## SiHF2* → SiHF* + F* step on ruthenium/silicon-terminated CsCl-type RuSi(110)
optB88-vdW//rev-vdW-DF2 results
remark: the same calculation in rev-vdW-DF2 missed its lab check
transition-state energy relative to the adsorbed reactant: 1.10 eV

## reaction Ti(CH3NCH2)(N(CH3)2)Cl2* → Ti(N(CH3)2)Cl2* + CH3NCH2* on Al-terminated Al3Ti(110)
rev-vdW-DF2 results
remark: this method missed its lab check
transition-state energy relative to the adsorbed reactant: 0.41 eV